Formula & Space group & Case & Method & Remark & ⁹¹Zr Fermi contact term A_iso [MHz] \\
\hline
monoclinic zirconia & P21/c, No. 14 & F–Hf complex (F_O–Hf_Zr), charge 0, spin 1/2, on the O site with 3 Zr at a mean 2.09 Å, about C1 symmetry, nucleus: Zr with 7 O at 2.07 to 2.26 Å, 3.39 Å from the atom with the most spin & PBEsol on HSE06 geometries & hardly checked against measurements for such a metal; much of the isotropic part may be the PAW potential's error; the isotropic part is numerically unsure by about 3 MHz; the orbital term is left out, and may be large; the isotropic part lacks core polarization & -5.83 \\
HZO & Pc, No. 7 & Al–Si complex (Al_Zr–Si_Hf), polar orthorhombic phase, Hf and Zr in alternate (001) planes, charge 0, spin 1/2, about C1 symmetry, nucleus: Zr with 7 O at 2.03 to 2.33 Å, 3.58 Å from the atom with the most spin & r²SCAN on HSE06 geometries & a lower, rearranged state exists; the isotropic part is numerically unsure by about 3 MHz; the isotropic part lacks core polarization; in a test radical the isotropic part was over 25% off the all-electron value & 3.03 \\